DFT results

When the HfPt$_{2}$Si$_{2}$ (100) surface (I4/mmm, #139) (3.9-Å-thick slab) is calculated with vdW-DF-C09, the work function is 4.61 eV.

When the (11-20) surface of CaYRh4Sn2 (P-6m2) (11.1 Å film) is calculated with r2SCAN+SOC, the work function is 3.97 eV.

We ran GGA-PBEsol on the (0001) surface of PtPd3Bi8 (R-3) (3.9 Å film) (remark: doubtful) and found that its work function is 3.93 eV.

When the ScIn$_{2}$N$_{3}$ (10$\bar{1}$0) surface (P$\bar{3}$m1, #164) (8.5-Å-thick slab) is calculated with SCAN+rVV10, the work function is 5.24 eV.

We ran DFT-LDA on the MgCo$_{4}$Ge$_{6}$ (001) surface (I$\bar{4}$2m, #121) (12.9-Å-thick slab) and found that its work function is 4.90 eV.

When the ScNiP (001) surface (Pnma, #62) (14.0-Å-thick slab) is calculated with HSE, the work function is 2.71 eV.

We ran SCAN+rVV10 on a (110)-oriented film of InSb (≈8-Å-thick layer) and found that its work function is 4.82 eV.

We ran r2SCAN-L on the (110) surface of Ti7Mn2 (C2/m) (11.5 Å film) and found that its work function is 3.51 eV.

We ran r²SCAN on the (100) surface of VMo5 (Cmmm) (4.4 Å film) and found that its work function is 4.47 eV.

When the (010) surface of La3Ga2Ge4 (C2/m) (8.5 Å film) is calculated with HSE, the work function is 3.75 eV.

When the Ba$_{3}$Au$_{4}$Cu$_{2}$ (010) surface (C2/m, #12) (9.2-Å-thick slab) is calculated with HISS, the work function is 2.78 eV.

When the Co$_{2}$Ni$_{7}$ (11$\bar{2}$0) surface (P$\bar{3}$1m, #162) (6.4-Å-thick slab) is calculated with HSE (remark: doubtful: the run may have ended in a false, metastable or unconverged electronic or spin state), the work function is 4.05 eV.

When the (010) surface of Sr3Au2Ga4 (C2/m) (9.0 Å film) is calculated with GGA-PBEsol, the work function is 3.28 eV.

We ran r²SCAN on a (100)-oriented film of SrMg$_{2}$Ir$_{2}$ (~11 Å thick, indexed on the ordered crystal's axes, outermost Ir replaced by Co) and found that its work function is 3.41 eV.

When the Ba$_{2}$Pt$_{4}$InSn (10$\bar{1}$0) surface (P$\bar{3}$m1, #164) (8.0-Å-thick slab) is calculated with r2SCAN+SOC, the work function is 3.46 eV.

We ran DFT-LDA on the (001) surface of La6CN2 (P-1) (8.3 Å film) and found that its work function is 2.82 eV.

We ran GGA-PBEsol on a (010)-oriented film of W$_{5}$Ag (t$_{film}$ ≈ 14 Å, surface ∥ parent {100}_cubic, outermost W → Re) and found that its work function is 4.54 eV.

When the (010) surface of Ca2NiCuSn4 (Amm2) (10.9 Å film) is calculated with r²SCAN, the work function is 3.83 eV.

When the L21 TiPd$_{2}$In (110) surface (4.5-Å-thick slab) is calculated with optB88-vdW, the work function is 4.49 eV.

When a (10$\bar{1}$0)-oriented film of Pt$_{3}$GeBi$_{5}$ (~11 Å thick, indexed on the ordered crystal's axes, outermost Bi replaced by Sn) is calculated with TASK, the work function is 4.13 eV.

We ran optB88-vdW on a 2D form of HfTa$_{2}$Se$_{6}$ (C2/m, #12) (2 monolayers) and found that its work function is 5.11 eV.

We ran DFT-LDA on the (10-11) surface of V4Cr (R-3m) (13.8 Å film) and found that its work function is 3.96 eV.

We ran GGA-PBEsol on a (11$\bar{2}$0)-oriented film of Sc$_{2}$Ag$_{2}$C (~10 Å thick, indexed on the ordered crystal's axes, outermost Sc replaced by Hf) and found that its work function is 3.64 eV.

When a neutral Te monovacancy (site 1 of 2) in a sheet of Ta$_{2}$Te$_{2}$Se (30 atoms/cell) is calculated with GGA-PBEsol, the work function is 4.80 eV.

We ran GGA-PBEsol on the (001) surface of IrAg2Zn8 (Immm) (17.0 Å film) and found that its work function is 4.16 eV.

When a (110)-oriented film of YAuAgIn (thickness ≈ 10 Å, Cd substituted for the outermost Ag) is calculated with r²SCAN, the work function is 3.98 eV.

We ran GGA-PBEsol on the VW (001) surface (Fd$\bar{3}$m, #227) (12.2-Å-thick slab) and found that its work function is 3.87 eV.

We ran GGA-PBEsol on the (001) surface of Nb4Au (C2/m) (21.7 Å film) and found that its work function is 3.72 eV.

When the (010) surface of CoCu2Al4 (Cm) (6.9 Å film) is calculated with r²SCAN, the work function is 4.20 eV.

When the NaPdTl$_{2}$F$_{6}$ (100) surface (I4/mmm, #139) (5.9-Å-thick slab) is calculated with r2SCAN+SOC, the work function is 5.40 eV.

We ran r2SCAN+SOC on the SrLaCo (001) surface (Cmcm, #63) (9.8-Å-thick slab) and found that its work function is 2.19 eV.

We ran HSE on the CrAl$_{3}$ (0001) surface (P6$_{3}$/mmc, #194) (9.1-Å-thick slab) (remark: doubtful) and found that its work function is 4.29 eV.